compound & space group & system & functional & density of states N(E) averaged over approximately E$_{F}$ ± 0.4 eV [states/eV per atom] \\
\hline
rhombohedral In$_{5}$N$_{3}$As$_{2}$ & R-3m & - & LDA & 0.270 \\
tetragonal Pd$_{2}$AgZn & P4/mmm & - & optB86b-vdW & 0.252 \\
triclinic WAl$_{4}$ & P1 & - & vdW-DF-C09 & 0.331 \\
tetragonal Zr$_{2}$PtNi$_{3}$Si$_{4}$ & P-4m2 & neutral Si antisite on the Pt site, 40 atoms/cell & r2SCAN & 0.387 \\